Computed values

formula, space group, case, theory, "distance from the P atom to its nearest neighbour, C (charge +2) [Å]", "distance from the P atom to its nearest neighbour, C (charge 0) [Å]"
3C-SiC, F-43m, interstitial P, DFT-r2SCAN, 1.75, 1.74